Computed values

CaMo2O8Sr (No. 82) was studied in WC (remark: doubtful: it includes the strain energy of another functional's geometry), where its mixing energy relative to CaMoO4 and SrMoO4 in the I41/a structure equals 7.366 meV per atom.